Computed values

## non-crystalline silicon aluminum oxynitride (Si0.73Al0.27O1.333N0.354)
r²SCAN+rVV10 results
remark: a learned potential made the glass; this method failed its lab check; its conductivities tend to be low
thermal conductivity at room temperature from Allen-Feldman theory: 1.05 W/mK
thermal diffusivity κ/(ρc) at room temperature: 0.542 mm²/s

## amorphous TeO2, Sr on Te's site, mean over sites, Fermi level at the valence band's top, against fcc Sr and trigonal Te
r2SCAN results
remark: the same calculation in HSE06 failed its lab check; a learned potential made the glass
formation energy in charge state 0: -4.82 eV
formation energy in charge state -1: -3.23 eV
formation energy in charge state -2: -2.62 eV